DFT results

According to PBEsol, hexagonal Ni3Pt intermetallic (P6_3/mmc, no. 194) has a density of electronic states g(E) within roughly 0.4 eV on either side of the Fermi level of 1.611 states/eV per atom, a spin polarization ratio near the Fermi energy of -57.67 %, a VRH shear modulus G of 79.26 GPa, an isotropic Young's modulus in the Voigt–Reuss–Hill (VRH) scheme of 214.3 GPa, a C11 of 376.0 GPa and a C12 of 187.2 GPa.

According to r2SCAN, monoclinic ordered ZrMo0.25W0.75Si (C2/m, no. 12) has a mass density of 9.011 g cm⁻³, a mean NN distance of 2.689 Å, a length of lattice vector a of 5.389 Å, a b-axis length of 14.29 Å, a c lattice constant of 5.385 Å and a lattice angle β of the conventional cell of 91.50 degrees.